- fluorine interstitial in low-density a-InGaZnO4 with a density of 5.24 g cm⁻³, fluoride site in the -1 state, F–cation distances 1.94 Å (Zn) and 2.02 Å (Ga), EF at the CB edge, ref. ½F2: DD-PBE0 (remark: a learned potential made the glass; not checked against measurements; one site in one model; includes a lasting rearrangement of the glass) formation energy (charge -1) -3.74 eV
- reaction Mo(PhEt)* + O* → Mo* + cyclo[C(CH2CH3)(O)CHCHCHCHCH]* on Mo(321), PhEt: ethylbenzene: rev-vdW-DF2 (remark: this method puts whole depositions too far uphill) reaction energy (each species adsorbed separately) 1.69 eV
- the gas-phase dissociation SiCl2(SMe)⁻ → SiCl(SMe)⁻ + Cl: ωB97M-V//ωB97X-D3(BJ) (remark: not checked against measurements) dissociation energy at 0 K 4.63 eV
- baddeleyite-type hafnium(IV) oxide, Ru in an interstitial position (Ru_i), charge +1, spin 1/2, about Ci symmetry, nucleus: Hf with 7 O at 2.03 to 2.28 Å, 3.3 Å from the atom with the most spin, mean of 2 alike: r2SCAN on HSE06 geometries net spin on the atom (in its Voronoi cell) 0.000 electrons
- hydroxylated α-Al2O3(0001) (15.3 bridging OH/nm²), Cl atom (bonded to Ga; accepting 2 H bonds from O) of intact adsorbed GaCl, at a coverage of 0.73/nm²: r2SCAN on r2SCAN+rVV10 geometries (remark: partly dissociated, with a bond stretched by over 18%) Bader charge of Cl (ground state) -0.75 e, Bader charge of Cl (with the core hole, counting its charge) 0.01 e, adsorbate's gain of Bader electrons with the core hole (which overstates the charge transfer) 0.17
- methylated amorphous SiO2 (a model of SiOCH), with 2.8 Si-CH3 and 1.4 OH per nm², reaction Ru(tmm)(CO)3 → Ru(tmm)(CO)2* + CO (Ru(tmm)(CO)3 = tricarbonyl(trimethylenemethane)ruthenium) at a full inhibitor layer of pivalic acid (bound by tBuCOOH + OH* → C5H9O2* + H2O; 0.7 per nm²), 1.45 nm² cell: ωB97M-V//r2SCAN+rVV10 (remark: not checked against measurements; a spectator ligand has slipped on or left its metal; from a constrained structure, not a true saddle; one patch of a glass that a learned potential made; the constraint may raise the top; the slab may have a lower form; the true top may be higher) transition-state energy (relative to the separated reactants) 1.49 eV, activation barrier (from the adsorbed state) 2.07 eV, shift of the transition-state energy by the inhibitor (inhibited less uninhibited surface, each at its best site) 0.37 eV
- amorphous HfO2 on amorphous InGaZn4O7, Hf atom (bonded to 5 O at 1.96 to 2.24 Å; 2.1 Å from the defect's centre; 0.6 Å into the amorphous HfO2 from the interface) at an O vacancy with added NH (charge +4; 0.4 Å into the amorphous InGaZn4O7 from the interface) in a stack: HSE06 (remark: one small model of the interface; includes a wider rearrangement of the stack; atoms move off their sites; the passivant doesn't stay bonded at the defect) intrinsic-atomic-orbital (IAO) charge of Hf (ground state) 1.50 e
- orthorhombic Pca2_1 Hf0.5Zr0.5O2 doped with Si on 6.25% of the cation sites, with uncompensated vacancies on 3.12% of the O sites, at zero stress, single quasirandom Hf15Zr15Si2O62 supercell without domain walls, tensor axes: 1 long axis, 3 along P (P = 0 in fluorite): GGA-PBEsol (remark: not checked against measurements; the polar phase is strongly distorted) piezoelectric constant e31 -1.22 C/m², piezoelectric constant e32 -1.12 C/m², piezoelectric constant e15 -0.14 C/m², piezoelectric constant e24 0.81 C/m²